DFT results

Q: What does r2SCAN on HSE06 geometries give for Al on Si's site next to C on Si's site in α-quartz SiO2 (P3221) (charge 0, spin 1/2, about C1 symmetry, nucleus: O with 2 Si at 1.61 to 1.62 Å, 2.53 Å from the atom with the most spin) (remark: in a test radical the isotropic part was over 25% off the all-electron value)?
A: The ¹⁷O isotropic hyperfine coupling constant is -18.0 MHz and the uniaxial hyperfine constant b of the oxygen-17 nucleus (A∥ = a + 2b) is -10.5 MHz.

Q: What does r2SCAN on HSE06 geometries give for interstitial H in theta-Al2O3 (C2/m) (charge 0, spin 1/2, about Cs symmetry, nucleus: O with 4 Al at 1.82 to 2.00 Å, 2.25 Å from the atom with the most spin, mean of 2 alike) (remark: this charge is never the stable one; in a test radical the isotropic part was over 25% off the all-electron value)?
A: The ¹⁷O isotropic hyperfine coupling constant is -24.1 MHz and the uniaxial hyperfine constant b of the oxygen-17 nucleus (A∥ = a + 2b) is -5.15 MHz.

Task: estimate the r2SCAN on HSE06 geometries result for Mn_{Hf} in monoclinic HfO2 (P21/c) (charge +1, spin 2, about C1 symmetry, nucleus: O with 1 Mn at 1.93 Å and 2 Hf at 2.14 to 2.24 Å, 1.93 Å from the atom with the most spin) (remark: the ground state is unsure; in a test radical the isotropic part was over 25% off the all-electron value).
Answer: ¹⁷O isotropic hyperfine coupling constant -3.27 MHz and uniaxial hyperfine constant b of the oxygen-17 nucleus (A∥ = a + 2b) 4.07 MHz

Q: What does HSE give for v_{O}-v_{Hf} in zircon-type HfO4Si (charge -3, spin 1/2, about Cs symmetry, nucleus: O with 1 Si at 1.63 Å and 2 Hf at 2.12 to 2.26 Å, 1.63 Å from the atom with the most spin, mean of 2 alike)?
A: The ¹⁷O isotropic hyperfine coupling constant is -38.5 MHz, the uniaxial hyperfine constant b of the oxygen-17 nucleus (A∥ = a + 2b) is -9.85 MHz, the electric quadrupole interaction constant eQV_zz/h of O-17 is -3.00 MHz, the EFG asymmetry parameter η is 0.83, the spin-up minus spin-down electron count in the atom's Voronoi cell is 0.058 electrons and the spin-up minus spin-down s occupation in the atom's PAW sphere is 0.005 electrons.